DFT results

Rh2HfAl (space group P4/mmm, #123) | r2SCAN meta-GGA | calculated SOC-corrected band gap 0.00 eV